Computed values

| crystal | case | method | remark | energy change from the bare film (per pair of charges put on the faces, taking up HF and giving off H2O, negative if favorable) [eV] |
|---|---|---|---|---|
| free-standing ZrO2 slab (parent phase: polar orthorhombic Pca21, orientation: (101), cation layers: 4) | polar axis c, with 1 × (F⁻ added on the positive face and O replaced by F on the negative face) per 37 Å² cell | PBEsol on r2SCAN+rVV10 geometries | not checked against measurements; the bare film is only metastable | -3.164 |